Within LAK on r2SCAN geometries, a Ga atom (with a share of the trapped electrons; neighbours O at 1.82, 1.89 and 1.90 Å; nearest metal Zn at 2.41 Å; 2.09 Å from the defect) at an O vacancy holding one H (charge -1; as H on metal; the missing O was bonded to 2 Ga and 2 Zn; nearest metals Zn at 1.9 Å, Ga at 2.1 Å, Ga at 2.1 Å, Zn at 2.2 Å and Zn at 3.2 Å) in amorphous ternary oxide containing gallium and zinc in a mole ratio of 1 to 1 (remark: such values missed their lab check; a learned potential made the glass; metals trap two of the electrons, and in HSE06 such forms are almost never as stable as charge +1; the sign means little, as η is near 1) is found to have a ⁷¹Ga NMR quadrupolar coupling parameter C_Q of -16.6 MHz and an EFG asymmetry parameter η of 0.89.

Within HSE06 on r2SCAN geometries, a Ga atom (bonded to 4 O and 1 H; to 5 O without the defect; 1.92 Å from the defect) at an O vacancy holding two H (charge +2; as one H on metal and a hydroxyl; the missing O was bonded to 4 Ga; nearest metals Ga at 1.8 Å, Ga at 2.1 Å, Ga at 2.2 Å, Ga at 2.4 Å and Ga at 3.3 Å) in amorphous Ga2O3 (remark: such values missed their lab check; a learned potential made the glass) is found to have a ⁷¹Ga NMR quadrupolar coupling parameter C_Q of 16.5 MHz.

A Ga atom (bonded to 4 O; 3.51 Å from the defect) at an O vacancy holding one H (charge +1; as H on metal; the missing O was bonded to 2 Ga and 2 Zn; nearest metals Ga at 1.9 Å, Zn at 2.0 Å, Zn at 2.3 Å, Ga at 2.4 Å and Ga at 3.2 Å) in amorphous ternary oxide containing gallium and zinc in a mole ratio of 5 to 1 was studied in LAK on r2SCAN geometries (remark: such values missed their lab check; a learned potential made the glass), where its ⁷¹Ga NMR quadrupolar coupling parameter C_Q equals 15.1 MHz.

Within LAK on r2SCAN geometries, a Ga atom (bonded to 4 O; 2.65 Å from the defect) at interstitial H (charge +1; as a hydroxyl; nearest metals Ga at 2.4 Å, Ga at 2.4 Å, Zn at 2.4 Å, Ga at 2.7 Å and Zn at 2.8 Å) in amorphous phase of In-Ga-Zn-O with 1:2:1 cation stoichiometry (remark: such values missed their lab check; a learned potential made the glass) is found to have a ⁷¹Ga NMR quadrupolar coupling parameter C_Q of 16.2 MHz.

Within r2SCAN, a Ga atom (bonded to 4 O; 3.45 Å from the defect) at interstitial H (charge -1; as H on metal; nearest metals Ga at 1.6 Å, In at 2.5 Å, Ga at 3.0 Å, Ga at 3.2 Å and Ga at 3.5 Å) in amorphous ternary oxide containing indium and gallium in a mole ratio of 1 to 5 (remark: such values missed their lab check; a learned potential made the glass; usually not the lowest form at this charge) is found to have a ⁷¹Ga NMR quadrupolar coupling parameter C_Q of -12.5 MHz and an EFG asymmetry parameter η of 0.76.

A Ga atom (bonded to 4 O; to 5 O without the defect; 2.34 Å from the defect) at an O vacancy (charge 0; the missing O was bonded to 1 In, 2 Ga and 1 Zn; nearest metals In at 1.2 Å, Ga at 1.7 Å, Ga at 2.3 Å, Zn at 2.6 Å and In at 3.6 Å) in amorphous InGaZnO4 (cooled at 270 K/ps) was studied in HSE06 on r2SCAN geometries (remark: such values missed their lab check; a learned potential made the glass), where its ⁷¹Ga NMR quadrupolar coupling parameter C_Q equals 23.1 MHz.

Within r2SCAN, a Ga atom (bonded to 4 O; to 5 O without the defect; 2.86 Å from the defect) at an O vacancy (charge +2; the missing O was bonded to 1 Ga and 3 Zn; nearest metals Zn at 2.1 Å, Zn at 2.4 Å, Ga at 2.5 Å, Ga at 2.9 Å and Zn at 3.2 Å) in amorphous phase of In-Ga-Zn-O with 1:3:6 cation stoichiometry (remark: such values missed their lab check; a learned potential made the glass; the structure isn't a minimum in HSE06; includes a lasting rearrangement of the glass) is found to have a ⁷¹Ga NMR quadrupolar coupling parameter C_Q of -20.9 MHz and an EFG asymmetry parameter η of 0.88.

A Ga atom (bonded to 4 O; 3.82 Å from the defect) at an O vacancy (charge +2; the missing O was bonded to 2 In and 2 Zn; nearest metals Zn at 2.4 Å, In at 2.4 Å, In at 2.4 Å, Zn at 2.9 Å and Zn at 3.4 Å) in amorphous phase of In-Ga-Zn-O with 1:1:4 cation stoichiometry was studied in r2SCAN (remark: such values missed their lab check; a learned potential made the glass), where its ⁷¹Ga NMR quadrupolar coupling parameter C_Q equals -9.4 MHz and its EFG asymmetry parameter η equals 0.67.